CsAgTe (P213) by r2SCAN => enthalpy of formation -0.76 eV/atom
B1 N1 Zr2 (Cmcm) by r2SCAN => enthalpy of formation -1.37 eV/atom
Au3 Cu4 O12 Pb1 (Im3̄) by r2SCAN => enthalpy of formation -0.50 eV/atom
CaHf2SnS6 (P21/m) by r²SCAN+rVV10 => enthalpy of formation -1.65 eV/atom
C3 Hg4 Zr4 (P3̄m1) by r2SCAN => enthalpy of formation -0.64 eV/atom
Al5 P3 Te3 (P6₃) by r2SCAN => enthalpy of formation -0.62 eV/atom
Au1 Bi4 Te3 (R3̄m) by r²SCAN+D4 => enthalpy of formation -0.16 eV/atom
Ge4TeSe3 (R3m) by r²SCAN+rVV10 => enthalpy of formation -0.13 eV/atom
H2 N3 O9 Rb1 (P1) by r²SCAN+rVV10 => enthalpy of formation -0.70 eV/atom
IrPd12Pt12Cu7 (Pm-3m) by r2SCAN => enthalpy of formation -0.08 eV/atom
O5 Pb1 Si1 Sr1 (C2/c) by r2SCAN => enthalpy of formation -2.38 eV/atom
Dy3 Se6 Y1 (R3) by r2SCAN => enthalpy of formation -2.17 eV/atom
Cu2 K1 Pa1 Se4 (C2/m) by r2SCAN => enthalpy of formation -1.16 eV/atom
ScRhO3 (Ibca) by r2SCAN => enthalpy of formation -2.29 eV/atom
BaNi2(AsO4)2 (R-3) by r²SCAN+U+rVV10 => enthalpy of formation -1.84 eV/atom
Zr3AsSe (Pnma), no spin by r2SCAN => enthalpy of formation -1.17 eV/atom
Pt33 Te31 (R3m) by r²SCAN+rVV10 => enthalpy of formation -0.33 eV/atom
Ag16 Cd7 I2 Mn2 S6 Sn7 Te24 (Cm) by r²SCAN+rVV10 => enthalpy of formation -0.27 eV/atom
La3Ga5GeO14 (P321) by r2SCAN => enthalpy of formation -2.63 eV/atom
Au2 C3 Zr4 (P3̄m1) by r2SCAN => enthalpy of formation -0.86 eV/atom
ordered Cs₀.₅Rb₀.₅Ta₂O₅F (I4̄m2) by r2SCAN => enthalpy of formation -3.12 eV/atom
Al2 Na1 Ni2 O12 Sb1 Si2 (P1̄) by r²SCAN+U => enthalpy of formation -2.50 eV/atom
Cs1 Nb1 Te3 (C222₁) by r²SCAN+rVV10 => enthalpy of formation -0.80 eV/atom
C2 Pt2 Zr3 (R3̄m) by r2SCAN => enthalpy of formation -0.84 eV/atom
Sb2Te2S (R-3m) by r²SCAN+D4 => enthalpy of formation -0.19 eV/atom
C2 N1 Ta1 Ti2 (P3̄m1) by r2SCAN => enthalpy of formation -1.24 eV/atom
K2 Mg5 O30 Sb6 Sr2 Te1 Ti2 (R3) by r²SCAN+rVV10 => enthalpy of formation -2.33 eV/atom
Li3 Se4 V1 (I4̄2m) by r²SCAN+rVV10 => enthalpy of formation -1.05 eV/atom
Al6 Mg1 O32 Pd1 V8 (R3) by r²SCAN+rVV10 => enthalpy of formation -2.58 eV/atom
Cd14 Te16 Ti1 (P4̄2m) by r2SCAN => enthalpy of formation -0.56 eV/atom
GeSi (R-3m) by r2SCAN => enthalpy of formation 0.01 eV/atom
RbSn2Ge3 (C2/m) by r2SCAN => enthalpy of formation -0.05 eV/atom